DFT results

At the r2SCAN+rVV10 with HSE06 band edges level, a CdO(100)/MoO3(100) heterostructure shows a band offset VBM(CdO) − VBM(MoO3) of 2.02 eV and a band offset CBM(CdO) − CBM(MoO3) of -0.308 eV. At the r2SCAN+rVV10 with HSE06 band edges level, I-4 InPS4(100) on P-3m1 HfS2(0001) shows a band offset VBM(InPS4) − VBM(HfS2) of -0.598 eV and a band offset CBM(InPS4) − CBM(HfS2) of 1.02 eV.